[PBEsol on rescaled r²SCAN geometries] cubic molybdenum in Im-3m, free-standing (110) slab, 1.12 nm thick,, 5 atomic layers, with 7.1 Cl atoms/nm² adsorbed in an ordered layer on the top face, 300 K, current along [1-1-1] (remark: not checked against measurements; the adsorbed atoms are so close that they probably repel and overlap): ballistic conductance per width (Fermi level shifted by -0.2 eV) = 16.1 G₀/nm, ballistic conductance per width (Fermi level shifted by -0.1 eV) = 15.1 G₀/nm, ballistic conductance per width (Fermi level shifted by +0.1 eV) = 16.2 G₀/nm, ballistic conductance per width (Fermi level shifted by +0.2 eV) = 18.0 G₀/nm
[transition-state theory on RPBE//r²SCAN+rVV10] amorphous Al2O3 with 7.2 F per nm², etch step *AlF2 + HF(g) → *AlF2-F + H (on 1 O) (HF splitting its H-F bond), at a site with one Al that starts bonded to F at 1.65, F at 1.72, O at 1.79 and O at 1.82 Å, 1.11 nm² cell (remark: not checked against measurements; a higher saddle may lie on the way; a lower path may exist; one patch of a glass that a learned potential made; one site of one small amorphous model; the surface is metastable, as it has a lower form): log10 of the rate of crossing the barrier in s⁻¹ (from the gas at 1 Torr, per free site, 250 °C) = -2.1, log10 of the rate of crossing the barrier in s⁻¹ (from the gas at 1 Torr, per free site, 600 °C) = -0.3, log10 of the rate constant of crossing the barrier in s⁻¹ (from the adsorbed state, 25 °C) = -5.0, log10 of the rate constant of crossing the barrier in s⁻¹ (from the adsorbed state, 250 °C) = 2.6, log10 of the rate constant of crossing the barrier in s⁻¹ (from the adsorbed state, 600 °C) = 6.7
[B2GP-PLYP-D3(BJ)//ωB97X-D3(BJ)] gas-phase dissociative ionization e⁻ + Mo(cod)(CO)3 → Mo(CO)3 + cod⁺ + 2 e⁻, cod: 1,5-cyclooctadiene (remark: not checked against measurements): thermochemical threshold energy at 0 K = 11.09 eV
[ωB97M-V//ωB97X-D3(BJ)] gas-phase dissociation SiMeBr⁺ → SiBr⁺ + CH3 (remark: not checked against measurements): dissociation energy at 0 K = 1.79 eV
[rev-vdW-DF2] CH3CH2CH2 adsorbed on Al-terminated γ-TiAl(110) (remark: this method missed its lab check): formation energy (against CH4(g) and H2(g)) = 1.84 eV
[LAK on r²SCAN geometries] amorphous InGaZnO4, O atom (bonded to 2 In and 1 Zn; 2.61 Å from the defect) at interstitial H (charge -1; as H on metal; nearest metals In at 1.8 Å, In at 2.0 Å, Ga at 3.0 Å, Ga at 3.0 Å and In at 3.1 Å) (remark: such values missed their lab check; a learned potential made the glass; usually not the lowest form at this charge; includes a lasting rearrangement of the glass): quadrupole coupling C_Q of ¹⁷O = 5.00 MHz
[PBEsol on r²SCAN+rVV10 geometries] a free-standing (010) film of 6 cation layers cut from polar orthorhombic (Pca21) ZrO2, polar axis c, with 2 HCl taken up on each face per 27 Å² cell (remark: not checked against measurements): surface energy (mean of both faces, relative to the crystal and free HCl at 0 K) = -0.31 J/m², energy relative to the bulk monoclinic (P21/c) phase and free HCl at 0 K = -34.6 meV per cation, energy of the crystal that it was cut from relative to the bulk monoclinic (P21/c) phase = 52.3 meV per cation, energy change from the bare film (per HCl taken up, negative if favorable) = -1.691 eV
[LC-ωPBE-D3(BJ)/SMD//B3LYP-D4] aqueous-phase reaction of OH⁻ with SiH2(OH)-SiH2SiH3 (Si cluster model) that breaks the Si-Si bond, 3 further explicit waters, etchant at 1 mol/L, associative path (remark: this method missed its lab check; the change with temperature is unreliable): log10 of the Eyring rate per bond in s⁻¹ (80 °C, 1 mol/L of etchant) = 5.3